First-principles data

δ-lanthanum metaborate; r2SCAN; electron effective mass mn* (density of states) 29 m_e; effective density of states in the conduction band at 300 K 3.9e+21 cm^-3; energy difference between the first and second conduction bands 0.00 eV; hole mass 4.2 m_e; valence band DOS mass 4.9 m_e; hole effective density of states (Nv) at 300 K 2.7e+20 cm^-3